formula, space group, theory, result
Ca2HfTaN4, "P2/m, #10", MACE-MPA-0 (machine-learned potential), bulk elastic modulus 172 GPa
SnGe2Si5, P3m1, LDA, V/N 21.5 Å³/atom
SiCN2, Pmn21, AM05, hole effective mass mh* harmonically averaged over directions 0.571 m₀
SrZn2MgGa, "I4mm, #107", PBEsol, ρ × λ parallel to the c axis 13.87 10⁻¹⁶ Ω m²